First-principles data

Formula; Symmetry; Method; Volume [Å³/atom]
ordered Mg₀.₅Cd₀.₅Y₃Al₂; P4/mmm; DFT (PBEsol); 23.7
Mn4NiGa5; P4/mmm; PET-OMat-S (machine-learned potential); 13.2